Calculated properties

| compound | symmetry | system | method | result |
|---|---|---|---|---|
| TaAlB4 | No. 191 | hydrogen interstitial defect | r2SCAN meta-GGA | difference in total cell magnetic moment (with minus without one interstitial H atom) 0.00 μB |
| Sn3Ta7O20 | No. 15 | - | r2SCAN meta-GGA | modulus of rigidity (G) 72 GPa; Young modulus 182 GPa |
| Mg11Ni24SnO36 | Cmmm | - | r2SCAN+U | E_form -1.8 eV/atom |
| Hf6Ta3Sn4C6(0001) slab | No. 164 | - | DFT-LDA | workfunction 5.1 eV |